Computed values

Crystal & Case & Theory & Remark & Result \\
\hline
amorphous indium gallium zinc oxide with an atomic ratio of In:Ga:Zn = 2:1:1 & O atom (neighbours Zn at 1.99 Å (which has 4 O), In at 2.08 Å (5 O), In at 2.08 Å (5 O); 2.75 Å from the defect) at an O vacancy (charge 0; the missing O was bonded to 1 In and 2 Ga; nearest metals Ga at 1.6 Å, Ga at 1.6 Å, In at 2.1 Å, Zn at 3.2 Å and In at 3.2 Å) & r²SCAN with half a core hole & such values missed their lab check; a learned potential made the glass & O K-edge absorption onset shift relative to the same atom without the defect -0.54 eV; E$_{centroid}$(with defect) − E$_{centroid}$(without defect) for the same atom's O K-edge absorption -0.26 eV \\
non-crystalline InGaZnO$_4$ & O atom (of a hydroxyl; neighbours In at 2.23 Å (which has 5 O), In at 2.28 Å (6 O), In at 2.52 Å (6 O); H at 0.974 Å; 0.97 Å from the defect) at interstitial H (charge +1; as a hydroxyl; nearest metals In at 2.4 Å, In at 2.6 Å, Ga at 2.9 Å, In at 3.0 Å and Ga at 3.1 Å) & r²SCAN with a full core hole & such values missed their lab check; a learned potential made the glass & O K-edge absorption onset shift relative to the same atom without the defect 1.94 eV; E$_{centroid}$(with defect) − E$_{centroid}$(without defect) for the same atom's O K-edge absorption 0.70 eV \\
non-crystalline In-Zn oxide of metal composition In:Zn = 1:1 & O atom (neighbours Zn at 1.93 Å (which has 4 O), Zn at 1.97 Å (3 O), In at 2.18 Å (5 O), In at 2.34 Å (5 O); 2.77 Å from the defect) at an O vacancy (charge 0; the missing O was bonded to 2 In and 1 Zn; nearest metals Zn at 1.7 Å, In at 1.7 Å, In at 2.1 Å, In at 3.2 Å and In at 3.4 Å) & r²SCAN with a full core hole & such values missed their lab check; a learned potential made the glass & O K-edge absorption onset shift relative to the same atom without the defect -0.22 eV; E$_{centroid}$(with defect) − E$_{centroid}$(without defect) for the same atom's O K-edge absorption -0.06 eV \\
amorphous indium gallium zinc oxide with an atomic ratio of In:Ga:Zn = 1:3:6 & O atom (neighbours Zn at 1.88 Å (which has 3 O), Ga at 1.97 Å (4 O), Zn at 2.04 Å (4 O), Zn at 2.07 Å (4 O); 2.38 Å from the defect) at an O vacancy (charge +2; the missing O was bonded to 1 Ga and 3 Zn; nearest metals Ga at 2.1 Å, Zn at 2.4 Å, Zn at 2.4 Å, Zn at 2.6 Å and Zn at 2.9 Å) & r²SCAN with half a core hole & such values missed their lab check; a learned potential made the glass; includes a lasting rearrangement of the glass & O K-edge absorption onset shift relative to the same atom without the defect 0.54 eV; E$_{centroid}$(with defect) − E$_{centroid}$(without defect) for the same atom's O K-edge absorption -0.27 eV \\
amorphous indium gallium zinc oxide with an atomic ratio of In:Ga:Zn = 1:1:2 & O atom (neighbours Ga at 1.91 Å (which has 5 O), Zn at 2.08 Å (4 O), Zn at 2.09 Å (4 O), In at 2.21 Å (6 O); 2.25 Å from the defect) at an O vacancy (charge +2; the missing O was bonded to 1 In, 1 Ga and 2 Zn; nearest metals Zn at 1.7 Å, In at 2.3 Å, Ga at 2.5 Å, Zn at 3.1 Å and Zn at 3.3 Å) & r²SCAN with half a core hole & such values missed their lab check; a learned potential made the glass; includes a lasting rearrangement of the glass & O K-edge absorption onset shift relative to the same atom without the defect 0.12 eV; E$_{centroid}$(with defect) − E$_{centroid}$(without defect) for the same atom's O K-edge absorption -0.25 eV \\
amorphous indium gallium zinc oxide with an atomic ratio of In:Ga:Zn = 4:2:3 & O atom (neighbours Ga at 1.82 Å (which has 4 O), Ga at 1.85 Å (4 O), In at 2.07 Å (5 O); 2.33 Å from the defect) at an O vacancy (charge +2; the missing O was bonded to 2 In, 1 Ga and 1 Zn; nearest metals Ga at 2.0 Å, In at 2.1 Å, In at 2.5 Å, Zn at 2.6 Å and Zn at 3.2 Å) & LAK with a full core hole on r²SCAN geometries & such values missed their lab check; a learned potential made the glass & O K-edge absorption onset shift relative to the same atom without the defect 0.09 eV; E$_{centroid}$(with defect) − E$_{centroid}$(without defect) for the same atom's O K-edge absorption 0.37 eV \\
amorphous indium gallium zinc oxide with an atomic ratio of In:Ga:Zn = 10:1:1 & O atom (neighbours In at 2.06 Å (which has 4 O), In at 2.20 Å (6 O), In at 2.20 Å (6 O), In at 2.42 Å (5 O); 2.83 Å from the defect) at an O vacancy (charge 0; the missing O was bonded to 2 In and 1 Ga; nearest metals Ga at 1.8 Å, In at 2.1 Å, In at 2.6 Å, In at 3.1 Å and In at 3.2 Å) & LAK with a full core hole on r²SCAN geometries & such values missed their lab check; a learned potential made the glass; it may ionize in a larger cell & O K-edge absorption onset shift relative to the same atom without the defect -0.60 eV; E$_{centroid}$(with defect) − E$_{centroid}$(without defect) for the same atom's O K-edge absorption 0.08 eV \\
amorphous indium gallium zinc oxide with an atomic ratio of In:Ga:Zn = 4:1:1 & O atom (of a hydroxyl; neighbours Ga at 2.00 Å (which has 6 O), In at 2.18 Å (6 O), In at 2.51 Å (6 O); H at 0.993 Å; 0.99 Å from the defect) at interstitial H (charge +1; as a hydroxyl; nearest metals Ga at 2.4 Å, In at 2.6 Å, In at 2.6 Å, In at 2.9 Å and Ga at 3.2 Å) & r²SCAN with a full core hole & such values missed their lab check; a learned potential made the glass & O K-edge absorption onset shift relative to the same atom without the defect 2.17 eV; E$_{centroid}$(with defect) − E$_{centroid}$(without defect) for the same atom's O K-edge absorption 1.31 eV \\
amorphous In-Ga-Zn oxide (In:Ga:Zn = 1:2:1) & O atom (of a hydroxyl; neighbours Ga at 1.87 Å (which has 4 O), In at 2.13 Å (5 O); H at 1.001 Å; 1.0 Å from the defect) at interstitial H (charge +1; as a hydroxyl; nearest metals In at 2.5 Å, Ga at 2.5 Å, In at 2.6 Å, Ga at 3.0 Å and Ga at 3.0 Å) & LAK with a full core hole on r²SCAN geometries & such values missed their lab check; a learned potential made the glass; includes a lasting rearrangement of the glass & O K-edge absorption onset shift relative to the same atom without the defect 1.31 eV; E$_{centroid}$(with defect) − E$_{centroid}$(without defect) for the same atom's O K-edge absorption 1.07 eV \\
amorphous indium gallium zinc oxide with an atomic ratio of In:Ga:Zn = 2:1:2 & O atom (neighbours Zn at 2.00 Å (which has 4 O), Zn at 2.02 Å (4 O), In at 2.18 Å (5 O), In at 2.25 Å (6 O); 2.7 Å from the defect) at an O vacancy (charge 0; the missing O was bonded to 2 Ga and 1 Zn; nearest metals Ga at 1.4 Å, Ga at 1.7 Å, Zn at 2.0 Å, Zn at 3.0 Å and In at 3.2 Å) & LAK with a full core hole on r²SCAN geometries & such values missed their lab check; a learned potential made the glass & O K-edge absorption onset shift relative to the same atom without the defect 0.03 eV; E$_{centroid}$(with defect) − E$_{centroid}$(without defect) for the same atom's O K-edge absorption -0.12 eV \\
non-crystalline In$_2$O$_3$ & O atom (neighbours In at 2.16 Å (which has 5 O), In at 2.16 Å (5 O), In at 2.23 Å (5 O), In at 2.28 Å (5 O); 2.29 Å from the defect) at an O vacancy (charge +2; the missing O was bonded to 4 In; nearest metals In at 2.2 Å, In at 2.4 Å, In at 2.4 Å, In at 2.7 Å and In at 4.0 Å) & r²SCAN with half a core hole & such values missed their lab check; a learned potential made the glass & O K-edge absorption onset shift relative to the same atom without the defect 0.12 eV; E$_{centroid}$(with defect) − E$_{centroid}$(without defect) for the same atom's O K-edge absorption -0.39 eV \\
non-crystalline In-Ga oxide of metal composition In:Ga = 1:1 & O atom (neighbours Ga at 1.84 Å (which has 4 O), Ga at 1.92 Å (4 O), In at 2.09 Å (5 O); 2.4 Å from the defect) at an O vacancy (charge +2; the missing O was bonded to 2 In and 1 Ga; nearest metals In at 2.2 Å, In at 2.2 Å, Ga at 2.3 Å, Ga at 3.5 Å and Ga at 3.5 Å) & r²SCAN with half a core hole & such values missed their lab check; a learned potential made the glass & O K-edge absorption onset shift relative to the same atom without the defect -1.17 eV; E$_{centroid}$(with defect) − E$_{centroid}$(without defect) for the same atom's O K-edge absorption -0.25 eV \\
amorphous Ga2O3 & O atom (of a hydroxyl; neighbours Ga at 1.90 Å (which has 5 O), Ga at 2.01 Å (6 O); H at 0.969 Å; 0.97 Å from the defect) at interstitial H (charge +1; as a hydroxyl; nearest metals Ga at 2.3 Å, Ga at 2.6 Å, Ga at 2.7 Å, Ga at 2.8 Å and Ga at 2.9 Å) & r²SCAN with a full core hole & such values missed their lab check; a learned potential made the glass; includes a lasting rearrangement of the glass & O K-edge absorption onset shift relative to the same atom without the defect 1.48 eV; E$_{centroid}$(with defect) − E$_{centroid}$(without defect) for the same atom's O K-edge absorption 0.57 eV \\
amorphous indium gallium zinc oxide with an atomic ratio of In:Ga:Zn = 1:3:2 & O atom (neighbours Ga at 1.85 Å (which has 4 O), Zn at 1.90 Å (4 O), Ga at 2.09 Å (5 O); 3.48 Å from the defect) at an O vacancy (charge +2; the missing O was bonded to 3 Ga; nearest metals Ga at 1.7 Å, Ga at 1.9 Å, Zn at 3.1 Å, Zn at 3.3 Å and Ga at 3.4 Å) & LAK with a full core hole on r²SCAN geometries & such values missed their lab check; a learned potential made the glass; includes a lasting rearrangement of the glass & O K-edge absorption onset shift relative to the same atom without the defect -0.66 eV; E$_{centroid}$(with defect) − E$_{centroid}$(without defect) for the same atom's O K-edge absorption 0.29 eV \\
amorphous indium gallium zinc oxide with an atomic ratio of In:Ga:Zn = 2:2:1 & O atom (of a hydroxyl; neighbours Ga at 1.99 Å (which has 4 O), In at 2.24 Å (6 O), In at 2.25 Å (6 O); H at 0.988 Å; 0.99 Å from the defect) at interstitial H (charge +1; as a hydroxyl; nearest metals In at 2.6 Å, Ga at 2.6 Å, In at 2.7 Å, Ga at 2.7 Å and Ga at 3.0 Å) & LAK with a full core hole on r²SCAN geometries & such values missed their lab check; a learned potential made the glass & O K-edge absorption onset shift relative to the same atom without the defect 2.35 eV; E$_{centroid}$(with defect) − E$_{centroid}$(without defect) for the same atom's O K-edge absorption 0.92 eV \\
non-crystalline In-Zn oxide of metal composition In:Zn = 1:3 & O atom (of those within 4 Å) whose 1s level changes most at an O vacancy (charge 0) & r²SCAN with half a core hole & such values missed their lab check; a learned potential made the glass; most sites may ionize in a larger cell; some sites aren't minima in HSE06; some sites include a lasting rearrangement of the glass & mean shift of the O K-edge absorption onset for the 3 sites coordinated by 3 In and 1 Zn, relative to the same atom in the defect-free structure -0.56 eV; mean shift of the O K-edge absorption onset for the 8 sites coordinated by 1 In and 3 Zn, relative to the same atom in the defect-free structure -0.39 eV; shift of the onset of the O K-edge absorption (relative to the same atom without the defect, mean over the 3 sites where it's bonded to 4 Zn) -0.22 eV; average shift in the center of gravity of the O K-edge absorption spectrum relative to the same atom without the defect (16 sites) -0.10 eV; defect-induced shift of the O K-edge XAS centroid for the same atom (lowest of 16 sites) -0.37 eV; O K-edge absorption centroid shift relative to the same atom without the defect, maximum over 16 sites 0.13 eV \\
amorphous indium gallium zinc oxide with an atomic ratio of In:Ga:Zn = 5:1:6 & O atom (neighbours Zn at 1.95 Å (which has 4 O), Zn at 2.03 Å (4 O), Zn at 2.10 Å (4 O), In at 2.12 Å (4 O); 2.12 Å from the defect) at an O vacancy (charge +2; the missing O was bonded to 2 In and 2 Zn; nearest metals Zn at 2.0 Å, Zn at 2.4 Å, In at 2.4 Å, In at 2.7 Å and Zn at 3.0 Å) & LAK with a full core hole on r²SCAN geometries & such values missed their lab check; a learned potential made the glass & O K-edge absorption onset shift relative to the same atom without the defect -0.06 eV; E$_{centroid}$(with defect) − E$_{centroid}$(without defect) for the same atom's O K-edge absorption -0.11 eV \\
amorphous In-Ga-Zn oxide (In:Ga:Zn = 5:1:3) & O atom (of a hydroxyl; neighbours Zn at 2.25 Å (which has 5 O), In at 2.33 Å (6 O), In at 2.48 Å (5 O); H at 0.969 Å; 0.97 Å from the defect) at interstitial H (charge +1; as a hydroxyl; nearest metals Zn at 2.6 Å, In at 2.8 Å, Zn at 2.8 Å, In at 2.9 Å and Ga at 3.0 Å) & LAK with a full core hole on r²SCAN geometries & such values missed their lab check; a learned potential made the glass; includes a lasting rearrangement of the glass & O K-edge absorption onset shift relative to the same atom without the defect 1.97 eV; E$_{centroid}$(with defect) − E$_{centroid}$(without defect) for the same atom's O K-edge absorption 0.71 eV \\
amorphous indium gallium zinc oxide with an atomic ratio of In:Ga:Zn = 1:1:4 & O atom (of a hydroxyl; neighbours Zn at 1.99 Å (which has 4 O), Zn at 2.04 Å (5 O), Zn at 2.14 Å (5 O); H at 0.984 Å; 0.98 Å from the defect) at interstitial H (charge +1; as a hydroxyl; nearest metals Zn at 2.3 Å, Zn at 2.4 Å, Zn at 2.4 Å, Zn at 2.6 Å and Zn at 2.7 Å) & r²SCAN with a full core hole & such values missed their lab check; a learned potential made the glass; includes a lasting rearrangement of the glass & O K-edge absorption onset shift relative to the same atom without the defect 1.86 eV; E$_{centroid}$(with defect) − E$_{centroid}$(without defect) for the same atom's O K-edge absorption 0.41 eV \\
non-crystalline In-Ga oxide of metal composition In:Ga = 3:1 & O atom (of a hydroxyl; neighbours In at 2.21 Å (which has 6 O), In at 2.25 Å (6 O), In at 2.41 Å (7 O); H at 0.973 Å; 0.97 Å from the defect) at interstitial H (charge +1; as a hydroxyl; nearest metals In at 2.7 Å, In at 2.8 Å, In at 2.8 Å, Ga at 3.0 Å and In at 3.2 Å) & LAK with a full core hole on r²SCAN geometries & such values missed their lab check; a learned potential made the glass; includes a lasting rearrangement of the glass & O K-edge absorption onset shift relative to the same atom without the defect 2.00 eV; E$_{centroid}$(with defect) − E$_{centroid}$(without defect) for the same atom's O K-edge absorption 0.70 eV \\
amorphous indium gallium zinc oxide with an atomic ratio of In:Ga:Zn = 3:1:2 & O atom (of a hydroxyl; neighbours Ga at 1.92 Å (which has 5 O), Zn at 2.07 Å (4 O), In at 2.52 Å (5 O); H at 0.992 Å; 0.99 Å from the defect) at interstitial H (charge +1; as a hydroxyl; nearest metals Zn at 2.3 Å, Ga at 2.4 Å, Zn at 2.7 Å, In at 2.8 Å and Ga at 2.9 Å) & LAK with a full core hole on r²SCAN geometries & such values missed their lab check; a learned potential made the glass & O K-edge absorption onset shift relative to the same atom without the defect 2.12 eV; E$_{centroid}$(with defect) − E$_{centroid}$(without defect) for the same atom's O K-edge absorption 0.87 eV \\
amorphous In-Ga-Zn oxide (In:Ga:Zn = 3:1:1) & O atom (neighbours Ga at 1.85 Å (which has 4 O), In at 2.15 Å (6 O), In at 2.18 Å (6 O); 3.21 Å from the defect) at an O vacancy (charge 0; the missing O was bonded to 2 In and 1 Ga; nearest metals Ga at 1.6 Å, In at 1.9 Å, In at 2.6 Å, In at 3.5 Å and In at 3.7 Å) & r²SCAN with half a core hole & such values missed their lab check; a learned potential made the glass; it may ionize in a larger cell & O K-edge absorption onset shift relative to the same atom without the defect -0.42 eV; E$_{centroid}$(with defect) − E$_{centroid}$(without defect) for the same atom's O K-edge absorption 0.07 eV \\